First-principles data

When a C atom (bonded to H, O and 2 C) of intact adsorbed iPrOH on clean Rh(111) (coverage 1.01 per nm²) is calculated with RPBE ΔSCF on r2SCAN+rVV10 geometries, the Fermi-referenced C 1s XPS binding energy calibrated to a single measured peak is 286.12 eV.
We ran r2SCAN-D4//PBE0-D3(BJ) on the gas-phase reaction Te(OtBu)2 → Te(OtBu) + OtBu (remark: not checked against measurements) and found that its reaction enthalpy for bond cleavage at 298 K is 225.5 kJ/mol.